Computed values

When an O atom (bonded to 2 In and 2 Zn; 3.52 Å from the defect) at an O vacancy (charge 0; the missing O was bonded to 1 In, 2 Ga and 1 Zn; nearest metals Zn at 1.7 Å, Ga at 1.8 Å, Ga at 1.9 Å, In at 2.5 Å and Zn at 3.7 Å) in underdense amorphous InGaZnO$_4$ of density 5.24 g/cm³ is calculated with HSE06 on r2SCAN geometries (remark: such values missed their lab check; a learned potential made the glass), the C_Q(¹⁷O) is -3.53 MHz.